First-principles data

[DFT (PBEsol)] ScGa2AlN4 (P3m1, no. 156), Mg_Sc center, site fraction 1/4 (remark: doubtful: the moment doesn't fit the electron count, so bands are partly filled on this k-mesh): net spin magnetization integrated over the cell = 0.747 Bohr magnetons, maximum site-projected spin moment = 0.099 Bohr magnetons
[hybrid DFT (HSE06)] HfZrTiSe6, freestanding sheet: calculated max. energy gap near E_F = 0.839 eV, calculated HOMO-LUMO energy gap ΔE_HL = 0.839 eV
[PET-OMat-S (machine-learned potential)] rock-salt CsCl (Fm-3m, no. 225), Te_Cl center, site fraction 1/16: substitutional energy = 3.4 eV
[DFT (PBEsol)] PtBi2 (I4/mmm), (100) surface, 5.1 Å film: nearest-neighbor distance averaged over all atoms = 2.858 Å, height difference between the highest and lowest nuclei in the film = 3.010 Å, minimum interatomic distance = 2.806 Å